DFT results

DFT (PBEsol) run on B2Ni2PdRu in Fmm2, -0.8% biaxial strain in the (010) plane (remark: doubtful: the average over energy may be far from the value at the Fermi level itself, and can even change the other way) finished: average DOS within approximately ±0.2 eV of the Fermi level = 0.472 states/eV per atom